DFT results

Crystal & Space group & Theory & Distance to the next valence band [eV] \\
\hline
Bi1 O1 P1 Sr4 & I4mm, #107 & r2SCAN+rVV10 & 0.00 \\
As1 S3 Sr1 & P2$_1$/c, #14 & r2SCAN+rVV10 & 0.00 \\
F4 Sn1 Zn1 & C2/c, #15 & r2SCAN & 1.26 \\
NaCuThTe3 & Cmcm & r2SCAN+rVV10 & 0.00 \\
Ba1 O3 Sn1 & Pnma, #62 & r2SCAN & 0.00 \\
Cl1 O2 Pb1 Sb1 & Cmcm, #63 & r2SCAN & 1.21 \\
C$_2$HK$_5$N$_4$ & P4/ncc, #130 & r2SCAN+rVV10 & 0.00 \\
As1 Br2 K5 S4 & Amm2, #38 & r2SCAN+rVV10 & 0.07 \\